{"compound": "Zn6SSe5", "space_group": "P3m1, no. 156", "method": "PBE", "electron effective mass m* [mₑ]": 0.11}
{"compound": "Pb2SSe", "system": "2D sheet, under an in-plane biaxial strain of +2%", "method": "PBE", "remark": "doubtful", "electron affinity χ [eV]": 3.09}
{"compound": "Pb3SeTe2", "space_group": "P-6m2, no. 187", "system": "lattice parameters set to Ca3SeTe2 values", "method": "PET-OMat-S (machine-learned potential)", "Hill shear modulus [GPa]": 16.36, "VRH Young's modulus [GPa]": 44.74, "elastic modulus C11 [GPa]": 62.48, "elastic modulus C12 [GPa]": 47.41, "elastic modulus C13 [GPa]": 51.90, "elastic modulus C33 [GPa]": 91.95}
{"compound": "TiSn2S6", "system": "2D sheet", "method": "PBEsol", "theoretical smallest valence-to-conduction band gap at the same k-point [eV]": 0.919}
{"compound": "Ge5C7", "space_group": "Cm", "method": "r2SCAN", "atomic volume [Å^3/atom]": 12.3}
{"compound": "ceria (CeO2)", "space_group": "Fm-3m, no. 225", "system": "under uniaxial strain of +3% in the [111] direction", "method": "r2SCAN", "strain energy [meV per atom]": 5.073, "uniaxial stress (tension positive) [GPa]": 4.202}
{"compound": "NaLiS2", "space_group": "P-6m2", "method": "TPSS", "electron effective mass m* [mₑ]": 0.58}
{"compound": "GaAl2Sb2As", "space_group": "Imm2, no. 44", "system": "under biaxial strain of +1% in the (001) plane", "method": "PBE+D3", "theoretical energy gap [eV]": 0.52}